First-principles data

With PBE, we obtain for Ti3CN2 [P-3m1] a cell length a of 3.027 angstrom, a lattice parameter c of 7.413 angstrom, a ρ of 5.184 g/cm³, a mean nearest-neighbour (NN) spacing of 2.129 angstrom and a separation of the closest pair of atoms of 2.124 angstrom. With PBEsol, we obtain for vanadium at the Si position (site 6 of 6) in Si6CGe5 [P3m1] (1-in-18 replacement) a cell length a of 3.778 angstrom, a lattice parameter c of 18.85 angstrom, an average bond length at the dopant site (4 nearest neighbors) of 2.400 angstrom and a relative change in volume per atom of 0.293 %. Calculations on a Pt_Ni center in NiFe2 [P-3m1] (1-in-9 replacement) with PBEsol yield a cell length a of 3.984 angstrom, a lattice parameter c of 2.432 angstrom, an average bond length at the dopant site (8 nearest neighbors) of 2.497 angstrom and a relative change in volume per atom of 2.002 %. Calculations on a Sn_In center in InAgAu [F-43m] (1-in-8 replacement) with PBEsol yield a cell length a of 6.369 angstrom, an average bond length at the dopant site (4 nearest neighbors) of 2.741 angstrom and a relative change in volume per atom of 0.004 %.